{"compound": "Y₄ScSiTe₅", "space_group": "No. 12", "method": "r²SCAN+SOC", "remark": "doubtful: it includes the strain energy of another functional's geometry", "mixing energy relative to Sc₅SiTe₅ and Y₅SiTe₅ in the C2/m structure [meV per atom]": 22.42}
{"compound": "Y3Sc2SiTe5", "space_group": "C2/m", "method": "BEEF-vdW", "remark": "doubtful: it includes the strain energy of another functional's geometry", "mixing energy relative to Sc₅SiTe₅ and Y₅SiTe₅ in the C2/m structure [meV per atom]": 10.84}